Calculated properties

| crystal | case | method | remark | ⁷¹Ga QCC (C_Q) [MHz] |
|---|---|---|---|---|
| low-density amorphous structure of InGaZnO4 at 5.24 grams per cubic centimetre | Ga atom (bonded to 4 O; 3.85 Å from the defect) at an O vacancy holding one H (charge +1; as H on metal; the missing O was bonded to 2 Ga and 2 Zn; nearest metals Ga at 1.8 Å, Ga at 1.9 Å, Zn at 2.6 Å, Zn at 3.3 Å and Zn at 3.6 Å) | HSE06 on r2SCAN geometries | such values missed their lab check; a learned potential made the glass | 17.0 |